Crystal, System, Theory, Remark, Result
"Mo(NMe2)4 adsorbed on Si(100)-(2×1), with one H on each dimer atom", "coverage 0.85 per nm², intact", r2SCAN+rVV10, "not checked against measurements; the gap nearly closes, so it's sensitive to the cell and method", adsorption energy (negative if bound) -0.71 eV
SiH2I2 adsorbed on a freestanding MoS2 monolayer with one S vacancy per 16 top-layer S sites, "coverage 0.72 per nm², intact", rev-vdW-DF2//r2SCAN+rVV10, not checked against measurements, adsorption energy (negative if bound) -0.50 eV
Ru(C2H5)Cp(CO)2 adsorbed on Ru(0001) precovered with 10.1 H per nm², 1.59 nm² cell, optB88-vdW//rev-vdW-DF2, the same calculation in rev-vdW-DF2 missed its lab check on clean surfaces; the search may have missed a lower arrangement of the layer, adsorption energy (negative if bound) -2.38 eV; change in adsorption energy from the clean surface (positive if weaker) 0.26 eV
"N2O adsorbed on AlN(0001), with NH2 on three in four of the top Al atoms and NH3 on the rest", "coverage 1.00 per nm², intact", r2SCAN+rVV10, not checked against measurements; the slab has an unscreened polarization field, adsorption energy (negative if bound) -0.22 eV
AlH(N(CH3)2)2 adsorbed on Al-terminated Al3Ta(110), -, optB88-vdW//rev-vdW-DF2, the same calculation in rev-vdW-DF2 missed its lab check, "adsorption energy (negative if bound) -3.01 eV; formation energy (against Al(s), CH4(g), NH3(g) and H2(g)) 0.37 eV"
PH3/fluorinated m-HfO2(-111) (18.3 F nm⁻²), "coverage 0.76 per nm², intact", RPA+rSE@PBEsol//r2SCAN+rVV10, "not checked against measurements; the surface is metastable, as it has a lower form; a bond of the surface opens", adsorption energy (negative if bound) -0.68 eV
PH3 adsorbed on bare Ni(111), "coverage 1.20 per nm², intact", rev-vdW-DF2, "the same calculation in r2SCAN+rVV10 missed its lab check; at best metastable, as a reacted form is lower in r2SCAN+rVV10", adsorption energy (negative if bound) -1.48 eV
H2O2 adsorbate on a clean amorphous InGaZnO4 substrate, "coverage 0.86 per nm², intact", HSE06-D3//r2SCAN+rVV10, "not checked against measurements; one small patch, and a learned potential made the glass; at best metastable, as a reacted form is lower in r2SCAN+rVV10", adsorption energy (negative if bound) -1.32 eV
"BH3 on O-precovered Ir(111) (quarter monolayer, fcc hollows, 2×2 periodicity)", "coverage 0.98 per nm², intact", r2SCAN+rVV10, "not checked against measurements; counts from the monomer, though the vapour can be largely dimers; at best metastable, as a reacted form is lower in r2SCAN+rVV10", adsorption energy (negative if bound) -1.90 eV
CH3CH2CH3 adsorbed on the Al/Ir termination of IrAl(110), -, r2SCAN+rVV10//rev-vdW-DF2, the same calculation in rev-vdW-DF2 missed its lab check, adsorption energy (negative if bound) -0.44 eV; formation energy (against CH4(g) and H2(g)) 1.07 eV
cyclo[CH2CH2CH2CH2CH2CH2CH2CH2] adsorbed on Rh(211), -, r2SCAN+rVV10//rev-vdW-DF2, the same calculation in rev-vdW-DF2 missed its lab check; the slab's lower magnetic state isn't used, adsorption energy (negative if bound) -1.26 eV; formation energy (against CH4(g) and H2(g)) 4.92 eV
"Si0.5Ge0.5(100) with OH on each dimer's Si and H on its Ge, on alternate sides of the row, with adsorbed ClF3", "coverage 0.82 per nm², intact", HSE06-D3//r2SCAN+rVV10, "not checked against measurements; one random arrangement of the alloy; at best metastable, as a reacted form is lower in r2SCAN+rVV10", adsorption energy (negative if bound) -0.49 eV
"3-hexyne adsorbed on hydroxylated α-Al2O3(0001), with 15.3 bridging OH per nm²", "coverage 0.73 per nm², intact", r2SCAN+rVV10, not checked against measurements, adsorption energy (negative if bound) -0.77 eV
atomic Cl adsorbed on bare 4H-SiC(11-20), coverage 0.93 per nm², HSE06-D3//r2SCAN+rVV10, the same calculation in r2SCAN+rVV10 missed its lab check, adsorption energy (negative if bound) -3.52 eV; adsorption energy (against half a free Cl2 molecule) -2.20 eV
iPrOH adsorbed on bare InP(110), "coverage 0.68 per nm², intact", rev-vdW-DF2//r2SCAN+rVV10, the same calculation in r2SCAN+rVV10 missed its lab check, adsorption energy (negative if bound) -0.97 eV
atomic Br adsorbed on Si-terminated hexagonal MoSi2(10-11), -, RPBE//rev-vdW-DF2, the same calculation in rev-vdW-DF2 missed its lab check; the surface itself rearranges, adsorption energy (negative if bound) -2.53 eV; formation energy (against HBr(g) and H2(g)) -0.94 eV
H2 adsorbed on bare bixbyite In2O3(111), "coverage 0.56 per nm², intact", HSE06-D3//r2SCAN+rVV10, -, adsorption energy (negative if bound) -0.14 eV
Hf(NEtMe)4 adsorbed on amorphous SiO2 with 2.1 OSiMe3 and 2.1 OH per nm², "coverage 0.69 per nm², intact", HSE06-D3//r2SCAN+rVV10, "not checked against measurements; one small patch, and a learned potential made the glass; the surface is metastable, as it has a lower form", adsorption energy (negative if bound) -1.01 eV
CH3I adspecies on the Al termination of RuAl(100), -, RPBE//rev-vdW-DF2, the same calculation in rev-vdW-DF2 missed its lab check, "adsorption energy (negative if bound) -0.03 eV; formation energy (against CH4(g), HI(g) and H2(g)) 0.70 eV"
HF on wurtzite ZnO(0001) fluorinated with 5.6 nm⁻² bridging F, "coverage 0.92 per nm², intact", ωB97M-V//r2SCAN+rVV10, not checked against measurements; the slab has an unscreened polarization field; a bond of the surface opens, adsorption energy (negative if bound) -0.90 eV
HfCl4 on a GaN(0001) slab with 75% as many F as top Ga atoms, "coverage 0.95 per nm², intact", HSE06-D3//r2SCAN+rVV10, not checked against measurements; the slab has an unscreened polarization field; a bond of the surface opens, adsorption energy (negative if bound) -3.21 eV
RuCp2 adsorbed on bare bixbyite Y2O3(111), "coverage 0.52 per nm², intact", r2SCAN+rVV10, not checked against measurements, adsorption energy (negative if bound) -1.19 eV
MoCl5 adsorbed on a bare TiSi2 (C54) (001) slab, "coverage 0.64 per nm², intact", rev-vdW-DF2, "not checked against measurements; the thin slab distorts; the surface is metastable, as it has a lower form; at best metastable, as a reacted form is lower in r2SCAN+rVV10", adsorption energy (negative if bound) -7.06 eV
"Mo(CO)6 on p(2×1)-O/Mo(110), 0.5 ML O in threefold hollows", "coverage 0.89 per nm², intact", rev-vdW-DF2, "not checked against measurements; at best metastable, as a reacted form is lower in r2SCAN+rVV10", adsorption energy (negative if bound) -0.55 eV
"Cl2 adsorbed on hydroxylated monoclinic ZrO2(-111), with 4.5 bridging OH per nm²", "coverage 0.75 per nm², intact", ωB97M-V//r2SCAN+rVV10, "not checked against measurements; at best metastable, as a reacted form is lower in r2SCAN+rVV10; a bond of the surface opens", adsorption energy (negative if bound) -0.47 eV
"SiH3(NMe2) adsorbed on fluorinated anatase TiO2(101), with 5.2 terminal F and 5.2 bridging F per nm²", "coverage 0.86 per nm², intact", HSE06-D3//r2SCAN+rVV10, "not checked against measurements; the program warned about an electronic state; the gap nearly closes, so it's sensitive to the cell and method", adsorption energy (negative if bound) -0.45 eV
NF2 adsorbed on the clean Cu(111) surface, "coverage 1.14 per nm², intact", r2SCAN+rVV10, this method missed its lab check, adsorption energy (negative if bound) -1.14 eV
HI/ε-TaN(10-11) (N-terminated surface), -, r2SCAN+rVV10//rev-vdW-DF2, "the same calculation in rev-vdW-DF2 missed its lab check; some starts fell apart, so it may be short-lived", adsorption energy (negative if bound) -1.23 eV
H2O on Ge(100)-(2×1) with each dimer atom capped by a single H, "coverage 0.78 per nm², intact", HSE06-D3//r2SCAN+rVV10, not checked against measurements, adsorption energy (negative if bound) -0.24 eV
SiHMe3 adsorbed on β-Si3N4(0001) with 6.0 OH and 6.0 NH per nm², "coverage 0.67 per nm², intact", r2SCAN+rVV10, "not checked against measurements; the surface is metastable, as it has a lower form", adsorption energy (negative if bound) -0.58 eV
NH2 adsorbed on fluorinated β-Ga2O3(010) with 2.9 terminal and 8.7 bridging F per nm², "coverage 0.73 per nm², intact", rev-vdW-DF2//r2SCAN+rVV10, "not checked against measurements; the surface is metastable, as it has a lower form", adsorption energy (negative if bound) -1.63 eV
ZrCl4 adsorbed on the clean Pt(111) surface, "coverage 0.94 per nm², intact", rev-vdW-DF2, the same calculation in r2SCAN+rVV10 missed its lab check, adsorption energy (negative if bound) -1.66 eV